[DFT-PBEsol] (11-20)-oriented AlInLa surface (space group P-6m2, no. 187), 9.5 Å film: mean nearest-neighbor separation = 2.958 Å, slab thickness d between the centres of the outermost atoms = 7.539 Å, shortest interatomic distance d_min = 2.747 Å